First-principles data

Compound; System; Theory; Principal ¹⁴N hyperfine value (smallest in size) [MHz]; Principal ¹⁴N hyperfine value (middle in size) [MHz]; Principal ¹⁴N hyperfine value (largest in size) [MHz]; Core-polarization part of the isotropic ¹⁴N hyperfine coupling [MHz]
beta-trisilicon tetranitride; Ir at an interstitial site, charge 0, spin 1/2, about C1 symmetry, nucleus: N with 3 Si at 1.75 Å, 2.76 Å from the atom with the most spin; HSE06; 5.23; 5.27; 10.6; -1.47